First-principles data

rhombohedral ScFe<sub>6</sub>Ge<sub>4</sub>(0001) slab (R-3m), thickness t = 6.5 Å | r²SCAN+rVV10 (remark: not the ground state) | WF 5.3 eV
HfTiSSe<sub>3</sub>, neutral sulfur vacancy in a sheet, 36-atom host supercell | DFT-LDA | WF 5.4 eV
monoclinic Ti<sub>2</sub>Mo<sub>6</sub>Al(001) slab (C2/m), thickness t = 9.6 Å | r2SCAN meta-GGA | WF 3.6 eV
La2SbO2 (I4/mmm), (100) surface, 8.0 Å film | r2SCAN meta-GGA (remark: doubtful) | WF 3.0 eV
RuNi<sub>2</sub>Cu<sub>2</sub>Al<sub>5</sub>, (110)-oriented slab, around 8 Å in thickness, indices relative to the ordered structure's axes, outermost Al exchanged for Ti | HSE12s | WF 4.3 eV
tetragonal TiTa<sub>4</sub>W<sub>5</sub>(110) slab (P4/mmm), thickness t = 4.5 Å | DFT (PBEsol) | WF 4.7 eV
SrAuBi<sub>2</sub>, (100)-oriented slab, around 7 Å in thickness, indices relative to the ordered structure's axes, outermost Sr exchanged for Ca | r2SCAN meta-GGA | WF 3.7 eV
hexagonal RhAl<sub>3</sub>(11-20) slab (P6<sub>3</sub>/mmc), thickness t = 6.4 Å | MS0 (remark: doubtful) | WF 4.5 eV